{"compound": "non-crystalline Ga₂O₃", "system": "reaction Ga-O + NH3 → Ga-NH2 + H-O of one molecule with one Ga-O bond, at one 1.84 Å bond picked as typical, with the attacked Ga bonded to 4 O, and the leaving O to 3 Ga at angles of 114° and 114° to the bond, with the molecule beside it, before it reacts", "method": "r²SCAN+rVV10", "remark": "a learned potential made the glass; other bonds change too", "Ga–O distance (attacked atom to leaving atom) [angstrom]": 1.85, "interatomic distance from the attacked Ga center to the N of the reacting molecule [angstrom]": 3.77, "interatomic distance between the reacting molecule's N and the migrating H [angstrom]": 1.02, "O···H distance (leaving atom to transferred atom) [angstrom]": 3.34}